Calculated properties

Compound; Symmetry; Case; Theory; Remark; Result
GeSb2S4; -; atomically thin sheet, bilayer, 180° twist, S on top of S; LDA; -; calculated band gap 0.00 eV
Sn4S2SeTe; Pm; -; r2SCAN; doubtful: it includes the strain energy of another functional's geometry; formation energy from the elements -0.39 eV/atom